Calculated properties

tetragonal GaAu2BaSi (P4/nmm, #129) by r2SCAN → G 33.6 GPa, elastic modulus 88.3 GPa, Poisson coefficient 0.31, density ρ 9.53 g/cc, bulk modulus B 79.3 GPa, universal anisotropy factor A_U 0.53
trigonal Mn4B2S6O25 (P-3, #147) by r²SCAN+U → G 32.8 GPa, elastic modulus 82.3 GPa, Poisson coefficient 0.25, density ρ 3.10 g/cc, bulk modulus B 55.3 GPa, universal anisotropy factor A_U 0.19
orthorhombic ThSO6H2 (Pnma, #62) by r2SCAN → G 27.9 GPa, elastic modulus 71.2 GPa, Poisson coefficient 0.28, density ρ 4.75 g/cc, bulk modulus B 49.3 GPa, universal anisotropy factor A_U 0.72
orthorhombic Al5GaZn6 (Cmmm, #65) by r2SCAN → G 27.4 GPa, elastic modulus 74.3 GPa, Poisson coefficient 0.36, density ρ 5.37 g/cc, bulk modulus B 86.8 GPa, universal anisotropy factor A_U 2.6
trigonal Zr4Mg2CN (P-3m1, #164) by r2SCAN → G 53.4 GPa, elastic modulus 136 GPa, Poisson coefficient 0.27, density ρ 4.89 g/cc, bulk modulus B 98.4 GPa, universal anisotropy factor A_U 1.4
rhombohedral GdKS2 (R-3m, #166) by r²SCAN+rVV10 → G 30.8 GPa, elastic modulus 76.1 GPa, Poisson coefficient 0.23, density ρ 4.15 g/cc, bulk modulus B 47.4 GPa, universal anisotropy factor A_U 0.53
cubic Zn4Pd13Nd6 (Im-3m, #229) by r2SCAN → G 44.0 GPa, elastic modulus 117 GPa, Poisson coefficient 0.33, density ρ 9.39 g/cc, bulk modulus B 114 GPa, universal anisotropy factor A_U 0.31
tetragonal Ga3InPd4La2 (P-4m2, #115) by r2SCAN → G 16.0 GPa, elastic modulus 45.7 GPa, Poisson coefficient 0.43, density ρ 8.37 g/cc, bulk modulus B 102 GPa, universal anisotropy factor A_U 2.4
monoclinic CoHf2Sb (P2_1/m, #11) by r2SCAN → G 68.4 GPa, elastic modulus 173 GPa, Poisson coefficient 0.27, density ρ 11.5 g/cc, bulk modulus B 123 GPa, universal anisotropy factor A_U 0.59
tetragonal Al3Pt12Ta (P4/mmm, #123) by r2SCAN → G 100 GPa, elastic modulus 266 GPa, Poisson coefficient 0.32, density ρ 18 g/cc, bulk modulus B 252 GPa, universal anisotropy factor A_U 0.19
tetragonal Mg2BaSb2 (I4/mmm, #139) by r²SCAN+rVV10 → G 18.9 GPa, elastic modulus 48.6 GPa, Poisson coefficient 0.29, density ρ 4.68 g/cc, bulk modulus B 38.0 GPa, universal anisotropy factor A_U 1.1 [experimental value: Mg2BaSb2 (Al2CaSi2 type, P-3m1): density = 4.47 g/cm³ (X-ray density)]
orthorhombic Nb14Ba4O23 (Cmmm, #65) by r2SCAN → G 98.2 GPa, elastic modulus 250 GPa, Poisson coefficient 0.27, density ρ 6.83 g/cc, bulk modulus B 179 GPa, universal anisotropy factor A_U 0.51
cubic Cr4GeSe8 (F-43m, #216) by r2SCAN → G 27.4 GPa, elastic modulus 70.3 GPa, Poisson coefficient 0.28, density ρ 5.25 g/cc, bulk modulus B 53.7 GPa, universal anisotropy factor A_U 0.18
tetragonal Zn5Pd2Ir (I4/mmm, #139) by r2SCAN → G 59.8 GPa, elastic modulus 160 GPa, Poisson coefficient 0.34, density ρ 11 g/cc, bulk modulus B 163 GPa, universal anisotropy factor A_U 0.90
HfTiFe (Imma) by r2SCAN → G 55.9 GPa, elastic modulus 146 GPa, Poisson coefficient 0.30, density ρ 9.53 g/cc, bulk modulus B 122 GPa, universal anisotropy factor A_U 0.63
monoclinic Ni4La5 (C2/m, #12) by r2SCAN → G 14.0 GPa, elastic modulus 37.7 GPa, Poisson coefficient 0.34, density ρ 6.95 g/cc, bulk modulus B 39.2 GPa, universal anisotropy factor A_U 0.68
trigonal Pd2LaBaAs2 (P-3m1, #164) by r2SCAN → G 34.5 GPa, elastic modulus 90.4 GPa, Poisson coefficient 0.31, density ρ 7.27 g/cc, bulk modulus B 76.9 GPa, universal anisotropy factor A_U 0.27
tetragonal Ru3V2Zr (P4/mmm, #123) by r2SCAN → G 80.7 GPa, elastic modulus 216 GPa, Poisson coefficient 0.34, density ρ 9.31 g/cc, bulk modulus B 223 GPa, universal anisotropy factor A_U 0.41
hexagonal InRhTm (P-62m, #189) by r2SCAN → G 32.0 GPa, elastic modulus 87.8 GPa, Poisson coefficient 0.37, density ρ 10.5 g/cc, bulk modulus B 111 GPa, universal anisotropy factor A_U 0.65
monoclinic SnTi3O8 (P2, #3) by r2SCAN → G 92.2 GPa, elastic modulus 242 GPa, Poisson coefficient 0.31, density ρ 5.07 g/cc, bulk modulus B 217 GPa, universal anisotropy factor A_U 0.22
monoclinic IrRh2Mg8 (C2/m, #12) by r2SCAN → G 34.6 GPa, elastic modulus 90.4 GPa, Poisson coefficient 0.31, density ρ 5.22 g/cc, bulk modulus B 77.3 GPa, universal anisotropy factor A_U 2.7
cubic AlPd6Y12 (Im-3, #204) by r2SCAN → G 24.4 GPa, elastic modulus 64.9 GPa, Poisson coefficient 0.33, density ρ 5.85 g/cc, bulk modulus B 62.8 GPa, universal anisotropy factor A_U 0.14
orthorhombic AuCuSb2 (Amm2, #38) by r2SCAN → G 21.1 GPa, elastic modulus 57.4 GPa, Poisson coefficient 0.36, density ρ 9.00 g/cc, bulk modulus B 62.8 GPa, universal anisotropy factor A_U 0.95
CsCrP2S7 (C2) by r2SCAN → G 9.9 GPa, elastic modulus 25.0 GPa, Poisson coefficient 0.26, density ρ 2.72 g/cc, bulk modulus B 13.2 GPa, universal anisotropy factor A_U 7.5
rhombohedral InRhRu2Sc4 (R-3m, #166) by r2SCAN → G 43.2 GPa, elastic modulus 116 GPa, Poisson coefficient 0.35, density ρ 7.05 g/cc, bulk modulus B 128 GPa, universal anisotropy factor A_U 0.35
orthorhombic ordered Sr0.5Ca0.5Ag3 (Pmm2, #25) by r2SCAN → G 15.9 GPa, elastic modulus 42.1 GPa, Poisson coefficient 0.32, density ρ 7.07 g/cc, bulk modulus B 35.9 GPa, universal anisotropy factor A_U 2.2
Y2Ni3CuSi4 (P-4m2) by r2SCAN → G 78.4 GPa, elastic modulus 199 GPa, Poisson coefficient 0.27, density ρ 5.92 g/cc, bulk modulus B 144 GPa, universal anisotropy factor A_U 0.31
tetragonal CuPdZrSi2 (I-4m2, #119) by r2SCAN → G 78.6 GPa, elastic modulus 204 GPa, Poisson coefficient 0.30, density ρ 7.02 g/cc, bulk modulus B 165 GPa, universal anisotropy factor A_U 0.20
monoclinic SnAuAs2 (C2/m, #12) by r2SCAN → G 33.1 GPa, elastic modulus 85.1 GPa, Poisson coefficient 0.29, density ρ 8.57 g/cc, bulk modulus B 62.4 GPa, universal anisotropy factor A_U 2.5
Y4Cu2ZnAl (R-3m) by r2SCAN → G 33.4 GPa, elastic modulus 86.4 GPa, Poisson coefficient 0.29, density ρ 5.39 g/cc, bulk modulus B 69.0 GPa, universal anisotropy factor A_U 0.43
tetragonal AgMg2Ca3 (P4/mmm, #123) by r2SCAN → G 13.5 GPa, elastic modulus 35.2 GPa, Poisson coefficient 0.30, density ρ 2.63 g/cc, bulk modulus B 29.6 GPa, universal anisotropy factor A_U 2.3
monoclinic Co2Ge3O8 (C2/m, #12) by r²SCAN+U → G 59.6 GPa, elastic modulus 160 GPa, Poisson coefficient 0.34, density ρ 5.66 g/cc, bulk modulus B 164 GPa, universal anisotropy factor A_U 3.2 [experimental value: Co2Ge3O8 (ordered spinel, P4332): density = 5.51 g/cm³ (X-ray density)]